Calculated properties

Heusler Cu2HfAl (Fm-3m) by r2SCAN → interband contribution to ε$_2$ at 0.5 eV 1.2, interband contribution to ε$_2$ at 0.75 eV 4.6, interband contribution to ε$_2$ at 1 eV 7.3, interband contribution to ε$_2$ at 1.25 eV 13, interband contribution to ε$_2$ at 1.5 eV 20, interband contribution to ε$_2$ at 2 eV 18
Hf$_4$CuC$_3$ (P6$_3$/mmc) by r2SCAN → interband contribution to ε$_2$ at 3 eV 11, interband contribution to ε$_2$ at 5 eV 8.0
VCr$_3$ (Cmcm) by r2SCAN → interband contribution to ε$_2$ at 3 eV 29, interband contribution to ε$_2$ at 5 eV 11
Ti$_6$MoRu (I4/mmm) by r2SCAN → interband contribution to ε$_2$ at 3 eV 20, interband contribution to ε$_2$ at 5 eV 9.0
ScHf$_2$Ni$_3$ (P4/mmm) by r2SCAN → interband contribution to ε$_2$ at 3 eV 11, interband contribution to ε$_2$ at 5 eV 13
LaCr$_2$Al$_{20}$ (Fd$\bar{3}$m) by r2SCAN → interband contribution to ε$_2$ at 0.5 eV 168, interband contribution to ε$_2$ at 0.75 eV 135, interband contribution to ε$_2$ at 1 eV 94, interband contribution to ε$_2$ at 1.25 eV 58, interband contribution to ε$_2$ at 1.5 eV 43, interband contribution to ε$_2$ at 2 eV 29
Ca$_2$InSi$_2$ (P4/mbm) by r2SCAN → interband contribution to ε$_2$ at 0.5 eV 18, interband contribution to ε$_2$ at 0.75 eV 27, interband contribution to ε$_2$ at 1 eV 22, interband contribution to ε$_2$ at 1.25 eV 25, interband contribution to ε$_2$ at 1.5 eV 22, interband contribution to ε$_2$ at 2 eV 14
Pd$_3$ZnSb (P2$_1$/m) by r2SCAN → interband contribution to ε$_2$ at 0.5 eV 66, interband contribution to ε$_2$ at 0.75 eV 35, interband contribution to ε$_2$ at 1 eV 19, interband contribution to ε$_2$ at 1.25 eV 18, interband contribution to ε$_2$ at 1.5 eV 18, interband contribution to ε$_2$ at 2 eV 14
SrAg$_{11}$Zn (C2/m) by r2SCAN → interband contribution to ε$_2$ at 3 eV 2.0, interband contribution to ε$_2$ at 5 eV 4.3
VNiZn2 (P4/mmm) by r2SCAN → interband contribution to ε$_2$ at 0.5 eV 49, interband contribution to ε$_2$ at 0.75 eV 29, interband contribution to ε$_2$ at 1 eV 29, interband contribution to ε$_2$ at 1.25 eV 29, interband contribution to ε$_2$ at 1.5 eV 31, interband contribution to ε$_2$ at 2 eV 23
SrPt$_2$ (Fd$\bar{3}$m) by r2SCAN → interband contribution to ε$_2$ at 0.5 eV 52, interband contribution to ε$_2$ at 0.75 eV 27, interband contribution to ε$_2$ at 1 eV 21, interband contribution to ε$_2$ at 1.25 eV 22, interband contribution to ε$_2$ at 1.5 eV 30, interband contribution to ε$_2$ at 2 eV 18
MgNbRu$_2$ (Fm$\bar{3}$m) by r2SCAN → interband contribution to ε$_2$ at 0.5 eV 64, interband contribution to ε$_2$ at 0.75 eV 23, interband contribution to ε$_2$ at 1 eV 18, interband contribution to ε$_2$ at 1.25 eV 13, interband contribution to ε$_2$ at 1.5 eV 19, interband contribution to ε$_2$ at 2 eV 28
ScAg$_2$Sb (P4/mmm) by r2SCAN → interband contribution to ε$_2$ at 0.5 eV 28, interband contribution to ε$_2$ at 0.75 eV 23, interband contribution to ε$_2$ at 1 eV 21, interband contribution to ε$_2$ at 1.25 eV 19, interband contribution to ε$_2$ at 1.5 eV 23, interband contribution to ε$_2$ at 2 eV 24
SrPt$_6$P$_2$ (Pa$\bar{3}$) by r2SCAN → interband contribution to ε$_2$ at 0.5 eV 67, interband contribution to ε$_2$ at 0.75 eV 46, interband contribution to ε$_2$ at 1 eV 34, interband contribution to ε$_2$ at 1.25 eV 31, interband contribution to ε$_2$ at 1.5 eV 28, interband contribution to ε$_2$ at 2 eV 18
NbMn$_3$B$_2$ (P6/mmm) by r2SCAN → interband contribution to ε$_2$ at 0.5 eV 63, interband contribution to ε$_2$ at 0.75 eV 48, interband contribution to ε$_2$ at 1 eV 33, interband contribution to ε$_2$ at 1.25 eV 28, interband contribution to ε$_2$ at 1.5 eV 25, interband contribution to ε$_2$ at 2 eV 23
MgMoNi6 (P4/mmm) by r2SCAN → interband contribution to ε$_2$ at 3 eV 16, interband contribution to ε$_2$ at 5 eV 5.6